Q: What does v2-sregTM give for neutral oxygen in an interstitial position (O_i) in Ru5Rh4Pt intermetallic in Pm (40-atom cell)?
A: The electronic density of states near the Fermi level (within about 0.4 eV) is 1.183 states/eV per atom.

Q: What does rev-vdW-DF2 give for a neutral Ge vacancy (next to 3 Pd) in La2PdCuGe2 in P-6m2 (24-atom cell) (remark: doubtful: the cell's symmetry or starting geometry may have kept it from a lower structure)?
A: The electronic density of states near the Fermi level (within about 0.4 eV) is 0.575 states/eV per atom.

Task: estimate the r2SCAN result for a neutral missing lanthanum atom (V_La) in lanthanum nitride (LaN2) in I4/mmm (24-atom cell).
Answer: electronic density of states near the Fermi level (within about 0.4 eV) 0.585 states/eV per atom

Q: What does PBEsol give for a neutral missing zirconium atom (V_Zr) in ScZrTiAl intermetallic in P4/nmm (32-atom cell)?
A: The electronic density of states near the Fermi level (within about 0.4 eV) is 1.099 states/eV per atom.

Task: estimate the r2SCAN result for a hafnium-on-scandium substitution (Hf_Sc) in ScCoNiGa intermetallic in F-43m (1 in 8).
Answer: electronic density of states near the Fermi level (within about 0.4 eV) 0.316 states/eV per atom, spin polarisation of the electronic states near the Fermi level 57.91 % and highest spin moment of any atom 1.265 μB

Q: What does HSE06 give for As substituting for Ga in Ti2GaC MAX phase in P63/mmc (1 in 8)?
A: The electronic density of states near the Fermi level (within about 0.4 eV) is 0.248 states/eV per atom.

Task: estimate the HSE06 result for a lead-on-silicon substitution (Pb_Si) in alpha-Pt2Si (1 in 8).
Answer: electronic density of states near the Fermi level (within about 0.4 eV) 0.220 states/eV per atom

Q: What does PBEsol give for Mn3Al5 intermetallic in P4/mmm?
A: The electronic density of states near the Fermi level (within about 0.4 eV) is 0.738 states/eV per atom, the spin polarisation of the electronic states near the Fermi level is -67.66 % and the highest spin moment of any atom is 1.438 μB.

Task: estimate the r2SCAN+SOC result for Sc substituting for Ti (next to 3 In, 8 Pd and 3 Ti) in Ti2Pd3In in P-3m1 (1 in 12).
Answer: electronic density of states near the Fermi level (within about 0.4 eV) 0.823 states/eV per atom

Q: What does rVV10 give for Zr4HfSe7Te3 in P3m1?
A: The electronic density of states near the Fermi level (within about 0.4 eV) is 0.259 states/eV per atom.

Q: What does HSE06 give for a neutral missing carbon atom (V_C) (site 3 of 5) in niobium tungsten molybdenum carbide (NbW3MoC5) in P3m1 (40-atom cell)?
A: The electronic density of states near the Fermi level (within about 0.4 eV) is 0.223 states/eV per atom.

Task: estimate the HSE06 result for Zn substituting for Ge (site 1 of 2) in Ti2Ge in P31m (1 in 9).
Answer: electronic density of states near the Fermi level (within about 0.4 eV) 0.501 states/eV per atom

Task: estimate the GAM result for an antimony-on-vanadium substitution (Sb_V) in corundum-type V2O3 in R-3c (1 in 16).
Answer: electronic density of states near the Fermi level (within about 0.4 eV) 0.662 states/eV per atom, spin polarisation of the electronic states near the Fermi level 99.51 %, net magnetic moment of the simulation cell (spin only) 30 μB and highest spin moment of any atom 2.037 μB

Task: estimate the PBEsol result for NiAu2Ga2 intermetallic in P3m1.
Answer: electronic density of states near the Fermi level (within about 0.4 eV) 0.415 states/eV per atom

Q: What does PBEsol give for a cadmium-on-zinc substitution (Cd_Zn) (site 2 of 5) in Ag3CuZn12 intermetallic in P4/mmm (8.33% Cd)?
A: The electronic density of states near the Fermi level (within about 0.4 eV) is 0.268 states/eV per atom.

Q: What does r2SCAN give for a neutral missing cobalt atom (V_Co) (site 3 of 4) in TiTa2NbCo8 intermetallic in Pmm2 (24-atom cell) (remark: doubtful)?
A: The electronic density of states near the Fermi level (within about 0.4 eV) is 1.155 states/eV per atom, the spin polarisation of the electronic states near the Fermi level is -10.25 %, the net magnetic moment of the simulation cell (spin only) is 21.51 μB and the highest spin moment of any atom is 1.634 μB.

Task: estimate the WC result for Y5LaSbAs5 in P1.
Answer: electronic density of states near the Fermi level (within about 0.4 eV) 0.146 states/eV per atom

Task: estimate the optB88-vdW result for an iridium-on-platinum substitution (Ir_Pt) in platinum silicide (PtSi2) in Pnnm (1 in 8).
Answer: electronic density of states near the Fermi level (within about 0.4 eV) 0.340 states/eV per atom

Q: What does LDA give for AlCo3WTi2Ge2 in Pm?
A: The electronic density of states near the Fermi level (within about 0.4 eV) is 0.856 states/eV per atom and the highest spin moment of any atom is 0.000 μB.

Task: estimate the r2SCAN result for Y substituting for La (13-fold site) in Mg4La2RhAg in Amm2 (1 in 8).
Answer: electronic density of states near the Fermi level (within about 0.4 eV) 0.566 states/eV per atom

Q: What does PBEsol give for a gold-on-platinum substitution (Au_Pt) in L12 Pt3Cr (1 in 24)?
A: The electronic density of states near the Fermi level (within about 0.4 eV) is 1.054 states/eV per atom, the spin polarisation of the electronic states near the Fermi level is 62.76 %, the net magnetic moment of the simulation cell (spin only) is 21.26 μB and the highest spin moment of any atom is 2.765 μB.

Task: estimate the r2SCAN result for a lead-on-gallium substitution (Pb_Ga) in Au3Ag3Ga intermetallic in P6_3/m (1 in 4).
Answer: electronic density of states near the Fermi level (within about 0.4 eV) 0.275 states/eV per atom

Task: estimate the HISS result for a neutral Ni interstitial in Ir3PtNi4Si8 in Pm (32-atom cell).
Answer: electronic density of states near the Fermi level (within about 0.4 eV) 0.158 states/eV per atom

Q: What does HSE06 give for Cd substituting for Ta in L12 TaIr3 in Pm-3m (1 in 8)?
A: The electronic density of states near the Fermi level (within about 0.4 eV) is 0.306 states/eV per atom.

Task: estimate the HSE06 result for I substituting for Te (next to 1 Ca and 5 La) in CaLa4Te5 in I4/m (1 in 15).
Answer: electronic density of states near the Fermi level (within about 0.4 eV) 0.486 states/eV per atom

Q: What does WC give for Ga2LaSiGe in P3m1?
A: The electronic density of states near the Fermi level (within about 0.4 eV) is 0.354 states/eV per atom.

Q: What does HSE06 give for Ru2CoAl3 intermetallic in Fmmm (remark: doubtful)?
A: The electronic density of states near the Fermi level (within about 0.4 eV) is 0.309 states/eV per atom.

Task: estimate the PBEsol result for NbCoAl5 intermetallic in P4/mmm.
Answer: electronic density of states near the Fermi level (within about 0.4 eV) 0.500 states/eV per atom

Task: estimate the PBEsol result for palladium tin selenide (Pd2SnSe3) in P-3m1.
Answer: electronic density of states near the Fermi level (within about 0.4 eV) 0.494 states/eV per atom, G_VRH 24.18 GPa, Young's modulus (Voigt–Reuss–Hill average) 64.75 GPa, second-order elastic constant C11 100.9 GPa, second-order elastic constant C12 53.58 GPa and second-order elastic constant C13 53.52 GPa

Q: What does HSE06 give for a neutral Al vacancy (next to 10 Al and 2 Cu) in CuAl7 in P1 (32-atom cell)?
A: The electronic density of states near the Fermi level (within about 0.4 eV) is 0.301 states/eV per atom.

Q: What does PBEsol give for a tin-on-gallium substitution (Sn_Ga) in Fe5Ga2Al intermetallic in I4/mmm (12.5% Sn) (remark: doubtful: the cells may be in different spin or electronic states, so their differences needn't come from the stated change)?
A: The electronic density of states near the Fermi level (within about 0.4 eV) is 0.993 states/eV per atom, the spin polarisation of the electronic states near the Fermi level is 12.82 %, the net magnetic moment of the simulation cell (spin only) is 9.736 μB and the highest spin moment of any atom is 2.121 μB.

Task: estimate the v2-sregTM result for an indium-on-tin substitution (In_Sn) in Sc3Ir2NiSn3 intermetallic in P-62m (16.7% In).
Answer: electronic density of states near the Fermi level (within about 0.4 eV) 0.412 states/eV per atom